DFT results

formula & space group & case & expt. & method & remark & result \\
\hline
LiVS2 & P63/mmc & temperature: 300, mass of: Li, mass: 23.0 & - & Boltzmann equation in r²SCAN, with Li's mass set to 23 & - & average phonon linewidth-to-frequency ratio at 300 K from the r2SCAN Boltzmann transport equation with the mass of one element modified 1.73 %; wave-like tunneling fraction of the lattice thermal conductivity at 300 K from the Boltzmann transport equation in r2SCAN with the mass of one element altered 2.06 %; r2SCAN BTE 4ph share of heat-carrying phonon scattering at T = 300 K with mass substitution on one element 14.5 %; κ-weighted median phonon MFP at 300 K with mass substitution on one element (Boltzmann transport, r2SCAN meta-GGA) 19.1 nm \\
hexagonal Ge$_2$Sb$_2$Te$_5$ & - & - & - & Meep, on r²SCAN+D4 & - & wire-grid extinction ratio (ER) at λ = 248 nm 16.2 dB; transmission of the wire grid at 248 nm 42 % \\
Ag$_2$MgSnTe$_4$(211) surface & I$\bar{4}$ & - & - & r²SCAN+rVV10 & - & surface formation energy 0.45 J m⁻² \\
ZrNb$_{11}$N & P4/mmm & without spin polarization & - & r2SCAN meta-GGA & - & volume 17.3 Å³ per atom \\
BeSiS$_3$ & C222$_1$ & - & - & HSE06 hybrid DFT & - & calculated minimum direct energy gap 3.86 eV \\
TlLaSe$_2$ & R$\bar{3}$m & carriers: holes & - & full matrix elements in PBEsol, on HSE06's bands & - & mobility of holes computed using the full matrix elements 95 cm²/Vs \\
WMoTe4 & Cm & - & - & r2SCAN meta-GGA & - & density 8.00 g/cm³; decomposition energy (negative if stable) 19 meV per atom; cohesive energy 3.97 eV/atom \\
GeSi & P$\bar{6}$m2 & carriers: holes & - & a thermal average over PBEsol's bands (fitted to HSE06's, with spin-orbit coupling) & - & hole transport effective mass m*$_σ$ from HSE06 bands 0.333 m_e \\
Ga4OSe4 & Amm2 & - & - & r2SCAN meta-GGA & - & volume 24.1 Å³ per atom \\
HgCd$_2$ZnSe$_4$ & P$\bar{4}$m2 & temperature: 300 & - & Boltzmann equation in PET-MAD, on a structure that the potential relaxed and DFT didn't & - & isotropic average of the lattice thermal conductivity κ$_l$ at 300 K from MLP-based BTE calculations 1.22 W/mK; lattice thermal conductivity along the most conductive direction at 300 K from the Boltzmann transport equation with a machine-learned potential 1.44 W/mK; Boltzmann-transport lattice thermal conductivity κ$_l$ along the poorest-conducting direction at 300 K from a machine-learned force field 0.79 W/mK; MLIP-based Boltzmann-transport lattice thermal conductivity anisotropy (highest/lowest direction) at 300 K 1.83; orientation-averaged phonon thermal conductivity at 300 K excluding phonon-isotope scattering (BTE with MLIP force constants) 1.24 W/mK; mean relative phonon linewidth at 300 K (BTE, machine-learning potential) 4.34 % \\
Pd$_3$Pt$_5$Se$_8$ & P$\bar{4}$ & - & - & r2SCAN meta-GGA & - & mean sound velocity (Debye average) 2.05 km/s; maximum sound velocity over all directions 4.53 km/s; min. single-crystal sound speed (all directions) 1.57 km/s; Z$_{ac}$ (polycrystalline) 41.2 MRayl; Cahill–Watson–Pohl κ$_L$,min at T = 300 K 0.56 W/mK \\
Zn7O6S & R3 & - & - & an optimally tuned hybrid with spin-orbit coupling & - & calculated band gap 3.36 eV \\
Rb$_2$TiAs$_2$ & Ibam & - & - & r²SCAN, of the electrons alone, at long wavelengths & - & refractive index anisotropy (Δn) 1.722; index of refraction (n) 2.800 \\
GeTe$_4$(101) surface & I$\bar{4}$2d & - & - & r²SCAN+rVV10 & perhaps lowered by a distortion & surface formation energy 0.33 J m⁻² \\
C$_{17}$H$_{50}$Br & P1 & - & - & r2SCAN meta-GGA & - & energy width ΔE of the transparent range above the lowest plasmon resonance 7.20 eV; bandwidth of hyperbolic dispersion 0.74 eV; CIE 1976 a,b chroma 39; CIELAB lightness 45; a* (CIE 1976 L*a*b*) 5; CIE b* 38 \\
Tb2MgNi6Al7Si2 & Cmmm & - & - & phonons alone in r²SCAN, at 300 K & - & electronic mean free path ℓ at T = 300 K calculated with r²SCAN 12.6 nm \\
KBaTiNbO6 & Pm & - & - & r2SCAN meta-GGA & - & maximum thickness-shear electromechanical coupling coefficient k² 88.8 % \\
rhombohedral perovskite LaAlO$_3$ & - & - & - & r2SCAN meta-GGA & - & magnetic moment per atom 0.00 μ_B/atom \\
Mn$_4$FeCoAs$_4$ & I222 & - & - & r2SCAN meta-GGA & - & magnetic moment per atom 0.00 μ_B/atom \\
HfCu$_3$ & Pmmn & - & - & r2SCAN meta-GGA & - & shear modulus 44 GPa; E-modulus 120 GPa \\
SrNi9 & P-3 & - & - & r2SCAN meta-GGA & - & volume 14.9 Å³ per atom \\
Cd$_3$O$_2$Se & Cmcm & - & - & r²SCAN+rVV10 & - & density 7.16 g/cm³; decomposition energy (negative if stable) 231 meV per atom; cohesive energy 2.95 eV/atom; electronic DOS g(E$_F$) 0.03 per eV per atom \\
HfTaCP & R3m & - & - & r2SCAN meta-GGA & - & density 11.82 g/cm³; cohesive energy 7.42 eV/atom; electronic DOS g(E$_F$) 0.047 per eV per atom \\
Y$_2$Bi$_3$Te & P4/nmm & - & - & r²SCAN+rVV10 & - & calculated band gap 0.00 eV \\
Mg$_5$Ge$_2$N$_6$ & Pmma & temperature: 300 & - & Boltzmann equation in the hybrid HSE06 & - & average lattice thermal conductivity at 300 K (HSE06) 14.0 W/mK; lowest principal lattice thermal conductivity (LTC) at 300 K from an HSE06 phonon BTE calculation 7.23 W/mK; max/min LTC anisotropy at 300 K (DFT-HSE06 + BTE) 3.80; mean ratio of phonon linewidth to phonon frequency at 300 K from the Boltzmann equation with HSE06 force constants 0.94 %; fractional contribution of the wave-like channel to κ$_{ph}$ at T = 300 K (BTE, HSE06 force constants) 4.08 % \\
W$_3$TeO$_{12}$ & P1 & - & - & r²SCAN+U & - & magnetic moment per atom 0.00 μ_B/atom \\
B19 MoRh & Pmma & - & - & r2SCAN meta-GGA & - & shear modulus 140 GPa; E-modulus 360 GPa \\
AgSi$_2$P$_3$ & Cmc2$_1$ & - & - & r²SCAN with the gap of HSE06, with independent particles & - & film extinction coefficient at 365 nm 1.59; refractive index n of the film at 365 nm 4.13 \\
SrPt$_4$As$_6$ & R$\bar{3}$ & temperature: 300 & - & Boltzmann equation in r²SCAN & - & direction-averaged lattice contribution to the thermal conductivity at 300 K from Boltzmann transport theory at the r2SCAN level 11.72 W/mK; worst-direction phonon thermal conductivity k$_{ph}$ at 300 K (Boltzmann transport, r2SCAN) 10.44 W/mK; κ$_L$,max/κ$_L$,min at 300 K (r2SCAN, BTE) 1.37; mean relative phonon linewidth at 300 K (BTE, r2SCAN) 0.45 %; coherence fraction κ$_C$/(κ$_P$ + κ$_C$) at 300 K from r2SCAN BTE calculations 0.83 % \\
tetragonal AgGaS$_2$ & - & - & bulk modulus 60 GPa (chalcopyrite) & r2SCAN meta-GGA & - & bulk modulus 68 GPa \\
HgZnS$_2$ & R3m & - & - & HSE06 hybrid DFT & - & calculated band gap 1.39 eV \\
NbTeSe$_4$ & P2$_1$/c & - & - & vdW-DF3-opt2 & - & density 5.67 g/cm³; decomposition energy (negative if stable) 97 meV per atom; electronic DOS g(E$_F$) 0.43 per eV per atom \\